{"compound": "BaLa2ZnS5", "space_group": "I4/mcm, #140", "system": "Cd_Zn, 1 in 4", "method": "HSE06", "calculated widest gap near the Fermi level [eV]": 2.219, "calculated gap between filled and empty levels [eV]": 2.219}
{"compound": "cubic perovskite SrSiO3", "system": "Ta_Sr, 1 in 7", "method": "HSE06", "remark": "doubtful: the moment doesn't fit the electron count, so bands are partly filled on this k-mesh", "calculated widest gap near the Fermi level [eV]": 2.922, "calculated gap between filled and empty levels [eV]": 0.000, "net spin moment of the cell [μB]": 1.5, "largest spin moment on one atom [μB]": 1.522}
{"compound": "CsMg2Cd2As3", "space_group": "Pmmm, #47", "system": "Hg_Cd, 1 in 8", "method": "M11", "calculated widest gap near the Fermi level [eV]": 5.283, "calculated gap between filled and empty levels [eV]": 5.283}
{"compound": "Mg2HgZnS4", "space_group": "R3m, #160", "system": "Se_S (next to 4 Mg), 25% Se", "method": "HISS", "calculated widest gap near the Fermi level [eV]": 2.543, "calculated gap between filled and empty levels [eV]": 2.543}
{"compound": "Cd4ZnS4Te", "space_group": "Cm, #8", "system": "V_Cd^{0} (site 1 of 4), 30-atom cell", "method": "PBEsol", "remark": "doubtful", "calculated widest gap near the Fermi level [eV]": 0.493}
{"compound": "K2AcBiSe4", "space_group": "P2/m, #10", "system": "Ba_Ac, 1 in 4", "method": "r²SCAN", "calculated widest gap near the Fermi level [eV]": 2.009, "calculated gap between filled and empty levels [eV]": 0.000}
{"compound": "HfSiO4", "space_group": "I41/amd", "system": "Cu substituting for Hf, 1 in 8", "method": "DD-r²SCANH", "remark": "doubtful: the run may have ended in a false, metastable or unconverged electronic or spin state", "calculated widest gap near the Fermi level [eV]": 4.511, "calculated gap between filled and empty levels [eV]": 1.707, "net spin moment of the cell [μB]": 1, "largest spin moment on one atom [μB]": 1.194, "experimental value": "undoped HfSiO4 (amorphous): band gap 6.0 eV"}
{"compound": "Au4FBr3", "space_group": "Cmm2", "system": "Pt substituting for Au (next to 2 Br), 1 in 16", "method": "LDA", "calculated widest gap near the Fermi level [eV]": 0.651, "calculated gap between filled and empty levels [eV]": 0.000}